First-principles data

According to r2SCAN, CaTaAsO6 (P-31c) has an optical permittivity ε_opt of 3.76, an ε_0 − ε_∞ of 10.7, an optical refractive index of 1.94, a birefringence of 0.295, a normal-incidence reflectance below the band gap of 0.102 and an electronic polarizability volume of 12.8 Å³ per formula unit. Measurements on Cs2Ni(SO4)2·6H2O (P21/c) find a refractive index of 1.5162 (at 589 nm, greatest principal value, 298 K) and a size of the birefringence of 0.0075 (monoclinic Tutton's salt, single crystal, at 589 nm). According to r2SCAN+U and HSE06, Tutton's salt Cs2Ni(SO4)2·6H2O has an optical permittivity ε_opt of 2.26, an ε_0 − ε_∞ of 2.69, an optical refractive index of 1.50, a birefringence of 0.009, a normal-incidence reflectance below the band gap of 0.041 and an electronic polarizability volume of 25.3 Å³ per formula unit.